We ran optB86b-vdW on In3GaAl4As8 [Pm] and found that its E_form is -0.34 eV per atom.
When intermetallic Ta5VPt2 [P-4m2, tetragonal] is calculated with r²SCAN, the E_form is -0.45 eV per atom.
When intermetallic MgLa2Co2 [C2/m, monoclinic] is calculated with HSE (remark: doubtful: it includes the strain energy of another functional's geometry), the E_form is 0.25 eV per atom.
When intermetallic Au5Zn2 [C2/c, monoclinic] is calculated with SevenNet-0 (machine-learned potential), the E_form is -0.17 eV per atom.
When Ti4Ag4Cu4Al3Ga [P-43m, cubic] is calculated with r²SCAN, the E_form is -0.14 eV per atom.
When the barium strontium manganese oxide Ba2SrMnO6 [Fm-3m, cubic] is calculated with r²SCAN (remark: doubtful: it includes the strain energy of another functional's geometry), the E_form is -2.40 eV per atom.
When intermetallic Ni2AgCuIn8 [P422, tetragonal] is calculated with HSE (remark: doubtful: it includes the strain energy of another functional's geometry), the E_form is -0.11 eV per atom.
We ran BLYP+D3 on BaSr3Sb2O [I4mm, tetragonal] (remark: doubtful: it includes the strain energy of another functional's geometry) and found that its E_form is -1.89 eV per atom.
We ran r²SCAN on the beryllium mercury telluride BeHg3Te4 [P-43m, cubic] and found that its E_form is -0.24 eV per atom.
We ran r2SCAN+rVV10 on an isolated sheet of manganese palladium oxide MnPd2O6 [P-31m, trigonal] (1 layer) and found that its E_form is -0.91 eV per atom.
When the mercury zinc telluride Hg2Zn3Te5 [I-4m2, tetragonal] is calculated with DFT-LDA (remark: doubtful: it includes the strain energy of another functional's geometry), the E_form is -0.19 eV per atom.
When an isolated sheet of iron niobium sulfide FeNb2S6 [C2/m, monoclinic] (1 layer) is calculated with r2SCAN+rVV10, the E_form is -0.94 eV per atom.
We ran GGA-PBEsol on intermetallic Co7Pd3 [P-6m2, hexagonal] and found that its E_form is 0.10 eV per atom.
We ran SG4 on the niobium selenide Nb5Se4 [I4/m, tetragonal] (remark: doubtful: it includes the strain energy of another functional's geometry) and found that its E_form is -0.78 eV per atom.
We ran DFT-LDA on intermetallic PdAu4 [I4/m, tetragonal] (remark: doubtful: it includes the strain energy of another functional's geometry) and found that its E_form is -0.04 eV per atom.
We ran DFT-LDA on intermetallic AgInBi [Immm, orthorhombic] and found that its E_form is 0.04 eV per atom.
We ran r2SCAN+SOC on the lanthanum ruthenium telluride La5RuTe4 [I4/m, tetragonal] (remark: doubtful: it includes the strain energy of another functional's geometry) and found that its E_form is -1.53 eV per atom.
When a sheet of Nb2Sn3S10 [C2/m] (1 layer) is calculated with rVV10, the E_form is -0.64 eV per atom.
We ran GGA-PBEsol on the zinc tin oxide ZnSnO3 [R-3c, rhombohedral] and found that its E_form is -1.59 eV per atom.
When NbNi2Al3 [P4/mmm] is calculated with WC, the E_form is -0.56 eV per atom.
When FeCoNi [Pnma] is calculated with r²SCAN, the E_form is 0.00 eV per atom.
We ran r²SCAN on the lithium bismuth zirconium oxide LiBiZr2O6 [R3, rhombohedral] and found that its E_form is -2.81 eV per atom.
We ran GAM on the scandium manganese gallium carbide Sc2Mn2Ga2C [C2/m, monoclinic] (remark: doubtful: it includes the strain energy of another functional's geometry) and found that its E_form is -0.04 eV per atom.
When the magnesium ruthenium iridium germanide MgRuIrGe [F-43m, cubic] is calculated with r²SCAN, the E_form is -0.36 eV per atom.